DFT results

The (100) surface of tetragonal GeMgMn (space group P4/nmm) (9.6 Å thick) was studied in DFT-LDA (remark: doubtful: it includes the strain energy of another functional's geometry), where its surface energy equals 1.6 J m-2.
Within HSE06 hybrid DFT, the (010) surface of monoclinic aluminum telluride (space group Cc) (6.3 Å thick) is found to have a surface energy of 0.3 J m-2.
Within r2SCAN meta-GGA, the (001) surface of RhBiSe (space group P213) (9.4 Å film) is found to have a surface energy of 0.8 J m-2.
Within HSE06 hybrid DFT, the (11-20) surface of In2Al2PAs3 (space group P3m1) (4.1 Å film) is found to have a surface energy of 0.5 J m-2.